PBEsol on HSE06 geometries gives the Ti-N pair (Ti$_{Hf}$–N$_{O}$) in ferroelectric orthorhombic HfO$_{2}$ (charge 0, spin 1/2, on the O site with 3 Hf at a mean 2.10 Å, about C1 symmetry, nucleus: Hf with 6 O at 2.03 to 2.24 Å and 1 N at 2.26 Å, 2.26 Å from the atom with the most spin) (remark: this charge is never the stable one; the electron may be partly the host's own) a N↑ − N↓ in the atom's Voronoi cell of -0.004 electrons.

r²SCAN gives substitutional W on the Os site (W$_{Os}$) in OsAl (Pm$\bar{3}$m) a QTAIM atomic charge q(W) of -0.22 e, a W magnetic moment of 0 μ_B, a defect relaxation volume of 4.4 Å³, a shortest tungsten-osmium distance of 2.58 Å and a shortest tungsten-aluminum distance of 2.67 Å.

HSE06 ΔSCF on r2SCAN geometries predicts that an O atom (of a hydroxyl; neighbours In at 2.18 Å (which has 5 O), In at 2.22 Å (6 O), In at 2.55 Å (6 O); H at 0.971 Å; 0.97 Å from the defect) at interstitial H (charge +1; as a hydroxyl; nearest metals In at 2.6 Å, In at 2.7 Å, In at 2.7 Å, Zn at 2.9 Å and Ga at 2.9 Å) in amorphous In-Ga-Zn oxide (In:Ga:Zn = 5:1:6) (remark: a learned potential made the glass; includes a lasting rearrangement of the glass; without the cell's charged background, about 0.2 eV higher per unit of positive charge) has an O 1s core-level shift (CLS) from the mean O binding energy in the pristine film of 1.81 eV.

RPBE//r2SCAN+rVV10 predicts that the etch step (*O)2SiF2 + HF(g) + NH3(g) → (*O)SiF3 + *OH + NH3(g) (HF breaking the Si-O back bond, with NH3 as the proton's relay) on a-SiO$_{2}$ with 4.1 OH/nm² (Si site with initial d(Si–F) = 1.58, 1.58 Å and d(Si–O) = 1.59, 1.61 Å, 1.45 nm² supercell) (remark: not checked against measurements; one patch of a glass that a learned potential made; one site of one small amorphous model; the product is barely a minimum; the reference surface relaxed to a lower form; the surface is metastable, as it has a lower form) has a reaction energy from the separated reactants to the adsorbed products, before desorption of -0.51 eV.

HISS gives a pristine Al-O bond near the interface of non-crystalline Al$_{2}$O$_{3}$ on SnO(001) (0.4 Å into the amorphous Al2O3 from interface 1, total charge 0, reaction: Al-O + H2 → Al-H + H-O) (remark: one path at one site in one model; an end point may not be fully relaxed; may include a change elsewhere in the stack; the products have a lower arrangement; not checked against measurements) a formation energy of the final state from the neutral site and gas-phase H$_{2}$ of 1.02 eV.

GGA-PBEsol predicts that polar orthorhombic (Pca21) Hf0.5Zr0.5O2 with Y on 6.25% of the cation sites and Ta on 6.25% of the cation sites ((001) film at +2% biaxial strain, one quasi-random Hf14Zr14Y2Ta2O64 cell, lowest unconstrained path found for polarization reversal in 32 formula units) (remark: not checked against measurements; the path passes a structure below both polar states; its saddle is one of uniform reversal) has a barrier height for polarization switching of 9.9 meV per formula unit.

DD-PBE0 on HSE06 geometries predicts that the N-Ge pair (N$_{O}$–Ge$_{La}$) in hexagonal La$_{2}$O$_{3}$ (charge +3, spin 1/2, on the O site with 4 La at a mean 2.39 Å, about C1 symmetry, nucleus: La with 7 O at 2.39 to 2.75 Å, 5.37 Å from the atom with the most spin) (remark: the isotropic part lacks core polarization) has a ¹³⁹La isotropic hyperfine coupling constant of 6.09 MHz and a ¹³⁹La dipolar hyperfine term A$_{dip}$ (A∥ = A$_{iso}$ + 2A_dip) of 1.64 MHz.

r²SCAN gives the P-Mg pair (P$_{Si}$–Mg$_{Si}$) in 4H-SiC (4H polytype, charge -1, on the Si site with 4 C at 1.88 to 1.89 Å, atom: P with 4 C at 1.73 to 1.84 Å, part of the defect) a ground-state Bader charge of P of 2.39 e.

rev-vdW-DF2//r2SCAN+rVV10 predicts that the etch step (*C)2CH2 → the surface without it + CH2(g) (CH2 leaving; once the site has reacted with 1 H2) on diamond(111), with one H on each top C atom (0.88 nm² cell) (remark: r2SCAN+rVV10 missed its lab check on desorption) has a ΔE$_{rxn}$ (to separated products) of 4.10 eV.

PBEsol ΔSCF on r2SCAN+rVV10 geometries predicts that a Cl atom (in Cl4Ta; bonded to Ta, and to In of the surface; Cl-Ta 2.85 Å, Cl-surface In 2.52 Å) of reacted TaCl5 (split into Cl4Ta (on In and O) and Cl (on In)) on uncovered (111) face of In$_{2}$O$_{3}$ in its bixbyite form (0.56 nm⁻² coverage) (remark: its lab check passed, but had no case like this; other products may be lower) has a Cl 2p3/2 core ionization energy (relative to the vacuum level of the surface with no adsorbate, calibrated using one experimental peak) of 203.45 eV.

r²SCAN gives NbAl$_{3}$ (I4/mmm) (D0₂₂ lattice under isotropic (hydrostatic) tension) a volumetric strain at 0.8% mean normal strain of 2.4 %, a volumetric strain at 2% mean normal strain of 6.1 %, a volumetric strain at 4% mean normal strain of 12.5 %, a volumetric strain at 6% mean normal strain of 19.1 %, a volumetric strain at 8% mean normal strain of 26.0 % and a volumetric strain at 10% mean normal strain of 33.1 %.

PBEsol on HSE06 geometries predicts that Be on Ga's site next to Mg on Ga's site in wurtzite GaN (P63mc) (charge -1, spin 1/2, about C1 symmetry, nucleus: N with 1 Be at 1.83 Å and 3 Ga at 1.94 to 1.96 Å, 2.79 Å from the atom with the most spin) (remark: the sign means little, as η is near 1) has a ¹⁴N quadrupole coupling constant e²qQ/h of -0.54 MHz.